- orthorhombic SiSn [Pmm2, #25]: GGA-PBEsol lattice parameter a 4.183 Å, lattice parameter b 4.256 Å, c-axis length 18.02 Å, density 4.560 g cm⁻³, average distance from each atom to its closest neighbor 2.549 Å, closest interatomic contact involving tin 2.584 Å